Computed values

1. monoclinic MoCrLa<sub>2</sub>O<sub>8</sub> (C2, No. 5), [001] axis strained by +3%, remaining dimensions unchanged: HSE06 hybrid DFT (remark: doubtful) strain-induced change in total energy 7.207 meV atom⁻¹, axial stress under uniaxial loading (tensile positive) 5.541 GPa
2. trigonal AlGaNP (P3m1, No. 156), uniaxial strain ε = -2.25% along [11-20]: DFT (PBEsol) strain-induced change in total energy 3.436 meV atom⁻¹, axial stress under uniaxial loading (tensile positive) -3.556 GPa
3. trigonal PbSrTeO<sub>6</sub> (P312, No. 149), +1.5% shear, axes [0001] and [11-20]: DFT (PBEsol) strain-induced change in total energy 0.381 meV atom⁻¹, σ<sub>shear</sub> 0.530 GPa
4. lime (CaO), uniaxial strain ε = +1.5% along [110]: rigid-ion Morse (force field) strain-induced change in total energy 1.317 meV atom⁻¹, axial stress under uniaxial loading (tensile positive) 2.064 GPa